Calculated properties

- otherwise hydrogen-saturated 2×1 silicon (001) surface, band of the Si-H stretch of SiH bonded to Ge and two Si (one mode per cell) at the reacting site after the step Cl* + H* → HCl(g) (with one atom from each of two neighbouring top atoms that aren't dimerised (SiH-Cl and GeH-H); each site atom also has an outer H), 2.4 nm² surface cell: DFT (PBEsol) (remark: not checked against measurements; the product may have lower forms) infrared intensity (per cell, field normal to the surface) 14 km/mol
- gaseous 1,3-diisopropyltriazene (Htriaz), C atom (bonded to H, N and 2 C; C-N 1.47 Å, C-C 1.52 Å), isolated molecule: PBEsol ΔSCF on r2SCAN+rVV10 geometries core-level C 1s binding energy (from the vacuum level, calibrated to one measured line) 291.02 eV, core-level C 1s binding-energy shift (relative to C bonded to 4 H in gaseous CH4) 0.18 eV